- Ba5Sb2O2 (space group C2/m): DFT (r2SCAN) E_form -1.9 eV/atom
- Nb3Au2 (space group I4/mmm): hybrid DFT (HSE06) (remark: doubtful: it includes the strain energy of another functional's geometry) E_form -0.2 eV/atom
- CaSiO3-walstromite: WC (remark: doubtful: it includes the strain energy of another functional's geometry) E_form -3.1 eV/atom [measured: formation enthalpy = -3.389 eV/atom (triclinic)]
- HfZn3AlGa2 (space group C2/m): DFT (r2SCAN) E_form -0.2 eV/atom
- K2MgH3F (space group Immm): DFT (PBEsol) E_form -1.0 eV/atom
- Mn2Fe3 (space group C2/m): PET-OMat-S (machine-learned potential) E_form 0.1 eV/atom
- Ag5Cu3 (space group R3m): PET-OMat-S (machine-learned potential) E_form 0.1 eV/atom
- Nb2Cr3Si (space group P6_3/mmc): DFT (PBEsol) E_form -0.4 eV/atom
- Pt3PdNi4 (space group P4mm): hybrid DFT (HSE06) (remark: doubtful: it includes the strain energy of another functional's geometry) E_form -0.2 eV/atom
- Be2Cd2Sn3PbAs8 (space group C2): hybrid DFT (HSE06) (remark: doubtful: it includes the strain energy of another functional's geometry) E_form -0.2 eV/atom
- Ti2MoWGe4Si4 (space group C222): LAK (remark: doubtful: it includes the strain energy of another functional's geometry) E_form -0.1 eV/atom
- VCo5 (space group Cmmm): vdW-DF-cx (remark: doubtful: it includes the strain energy of another functional's geometry) E_form -0.1 eV/atom
- Hf3RhPd2Al3 (space group P-62m): DFT (r2SCAN) E_form -0.8 eV/atom
- K5RbAu2Br4 (space group C2): MACE-MPA-0 (machine-learned potential) E_form -1.3 eV/atom
- Ta2WS6 (space group C2/m): SG4 (remark: doubtful: it includes the strain energy of another functional's geometry) E_form -0.9 eV/atom
- Ag2HgGeSe4 (space group I-42m): optPBE-vdW (remark: doubtful: it includes the strain energy of another functional's geometry) E_form -0.2 eV/atom
- BaCaCdAsBi (space group Cmc21): hybrid DFT (HSE06) E_form -1.0 eV/atom
- MoMn2Ga (space group Fm-3m): DFT (PBEsol) E_form -0.1 eV/atom
- AuGaBrI3 (space group P1): HSE06+D3(BJ) (remark: doubtful: it includes the strain energy of another functional's geometry) E_form -0.7 eV/atom
- Hf4ZrSc3Al12 (space group P1): PET-OMat-S (machine-learned potential) E_form -0.4 eV/atom
- Sc2HfNiCu2Al3 (space group Amm2): hybrid DFT (HSE06) (remark: doubtful: it includes the strain energy of another functional's geometry) E_form -0.5 eV/atom
- Ta2NbSe6H3 (space group Cm): rVV10 E_form -0.7 eV/atom
- Pd2AsTe (space group P2_1/c): PET-MAD-S 1.6 (machine-learned potential) E_form -0.3 eV/atom
- YInSe2 (space group R3m): DFT (LDA) (remark: doubtful: it includes the strain energy of another functional's geometry) E_form -1.2 eV/atom
- FrRbO4 (space group C2/m): hybrid DFT (HSE06) (remark: doubtful: it includes the strain energy of another functional's geometry) E_form -0.4 eV/atom
- TiNbO4 (space group I41md): SevenNet-l3i5 (machine-learned potential) E_form -2.7 eV/atom
- MoPt2 (space group Immm): DFT (PBEsol) E_form -0.4 eV/atom
- HfTi3Pt18In2 (space group I4mm): DFT (PBEsol) E_form -0.8 eV/atom
- GaAlP2 (space group R-3m): r²SCAN+D4 E_form -0.4 eV/atom
- Sc2CuAuGa2 (space group Pmc2_1): PET-MAD-S 1.6 (machine-learned potential) E_form -0.7 eV/atom
- Li2H6PtO6 (space group P-3), 2D slab, 1 layer: DFT (LDA) (remark: doubtful: it includes the strain energy of another functional's geometry) E_form -1.3 eV/atom
- LaAlGe2 (space group Cmcm): DFT (LDA) (remark: doubtful: it includes the strain energy of another functional's geometry) E_form -0.5 eV/atom